formula & symmetry & method & result \\
\hline
Cs$_{2}$SCl$_{6}$ & Fm-3m & r²SCAN+rVV10 & mean Bader charge (Cs) 0.87 e; mean Bader charge (S) 0.91 e; mean Bader charge (Cl) -0.44 e \\
RbSnO(AsO4) & Pna21 & r²SCAN & mean Bader charge (Rb) 0.89 e; mean Bader charge (Sn) 2.64 e; mean Bader charge (As) 2.85 e; mean Bader charge (O) -1.27 e \\
TaNb3Se2 & C2/m & r²SCAN & mean Bader charge (Ta) 0.25 e; mean Bader charge (Nb) 0.61 e; mean Bader charge (Se) -1.03 e \\
cesium chromium oxide Cs$_{2}$Cr$_{2}$O$_{7}$ & C2/c & r²SCAN & mean Bader charge (Cs) 0.92 e; mean Bader charge (Cr) 2.17 e; mean Bader charge (O) -0.89 e \\
Fe$_{2}$ScBC & Cmcm & r²SCAN & mean Bader charge (Sc) 1.73 e; mean Bader charge (Fe) 0.32 e; mean Bader charge (B) -0.83 e; mean Bader charge (C) -1.54 e \\
Ni15AlSi4 & P4/mmm & r²SCAN & mean Bader charge (Ni) -0.26 e; mean Bader charge (Al) 2.06 e; mean Bader charge (Si) 0.46 e \\
SrThV2O8 & I-4m2 & r²SCAN & mean Bader charge (Sr) 1.66 e; mean Bader charge (Th) 2.88 e; mean Bader charge (V) 2.26 e; mean Bader charge (O) -1.13 e \\
Pd$_{3}$NiZrHf$_{2}$As$_{4}$ & Pm & r²SCAN & mean Bader charge (Hf) 1.71 e; mean Bader charge (Zr) 1.69 e; mean Bader charge (Ni) -0.08 e; mean Bader charge (Pd) -0.53 e; mean Bader charge (As) -0.86 e \\